Simulation summary

Crystal; Symmetry; Functional; Result
Zr₂FeGe₂; C2/m; r2SCAN; "states at the Fermi level per eV per atom of its element (Zr 4d) 0.54; states at the Fermi level per eV per atom of its element (Fe 3d) 0.68; states at the Fermi level per eV per atom of its element (Ge 4s) 0.008; states at the Fermi level per eV per atom of its element (Ge 4p) 0.090"
InSn₂Sb; I4̄2d; r²SCAN+rVV10; "elastic constant (C11) 60.7 GPa; elastic constant (C12) 33.4 GPa; elastic constant (C13) 32.6 GPa; elastic constant (C33) 61.1 GPa; elastic constant (C44) 27.3 GPa; elastic constant (C66) 28.1 GPa"
MgRhGe₂; Cmcm; r2SCAN; "electrons per atom (filled shells, Rh 4d) 8.5; band centre from the Fermi level (filled shells, Rh 4d) -3.19 eV; electrons per atom (filled shells, Ge 4s) 1.5; band centre from the Fermi level (filled shells, Ge 4s) -8.93 eV; electrons per atom (filled shells, Ge 4p) 3.0; band centre from the Fermi level (filled shells, Ge 4p) -3.84 eV"
Tl₂LaP₂S₇; C2/m; r²SCAN+rVV10; density 4.59 g/cm³
Ag₂PdP₂O₇; C2/c; r2SCAN; "elastic constant (C11) 119 GPa; elastic constant (C12) 55.1 GPa; elastic constant (C13) 82.9 GPa; elastic constant (C22) 66.2 GPa; elastic constant (C23) 57.6 GPa; elastic constant (C33) 112 GPa"
Ta₂Ni₃B₂; Cmmm; r2SCAN; "mean Bader charge (Ta) 1.47 e; mean Bader charge (Ni) -0.31 e; mean Bader charge (B) -1.00 e"
LiUI₄; C2/m; r²SCAN+rVV10; computed band gap 0.96 eV
Rb2MnF5; P4/mmm; r²SCAN+U; "elastic constant (C11) 41.4 GPa; elastic constant (C12) 5.1 GPa; elastic constant (C13) 14.8 GPa; elastic constant (C33) 89.9 GPa; elastic constant (C44) 12.1 GPa; elastic constant (C66) 6.0 GPa"
In(TeO₃)Cl; P2₁/c; r²SCAN+rVV10; "bulk over shear modulus 1.68; longitudinal sound speed 3.89 km/s; transverse sound speed 2.24 km/s; mean sound speed 2.49 km/s; Debye temperature 292 K; minimum lattice thermal conductivity 0.72 W/(m K)"
SrPd5Si2; Immm; r2SCAN; "permittivity at 633 nm (ε1) -4.5; permittivity at 633 nm (ε2) 17"
LiAcBe₂H₈; P3̄; HSE06; "computed least direct gap 4.82 eV; computed band gap with spin-orbit coupling 4.68 eV; computed least direct gap with spin-orbit coupling 4.70 eV"
CsSrTiF₆; Imma; r²SCAN+U; "nearest neighbours (Ti–F) 1.95 Å; nearest neighbours (Sr–F) 2.36 Å; nearest neighbours (Cs–F) 2.99 Å"